Within r2SCAN with HSE06 band edges, a hydrogen interstitial defect (H_i) in Cu2CdSiSe3S (Cm, #8) (under the most favorable growth conditions for the defect) is found to have a formation energy with Fermi level at valence band top (charge +1) of 0.99 eV and a formation energy with Fermi level at valence band top (charge -1) of 2.88 eV.

Cr on Cu's site in Cu2HgSiSe4 (Pmn21) was studied in r2SCAN with HSE06 band edges, where its unpaired electrons (charge +1) equals 4 and its unpaired electrons (charge 0) equals 5.

Within r2SCAN, the (111) surface plane of La2Cu3Ga (Fmmm, #69) (terminated by 2 Cu, with 2 La beneath) is found to have a tensile surface stress averaged over directions of 0.5 N/m.

Within r2SCAN, the (10-11) surface of Nb2AlC MAX phase (P63/mmc) (ending in half a plane of C over Al) is found to have an outer atoms move out from slab middle (C) of -0.20 Å.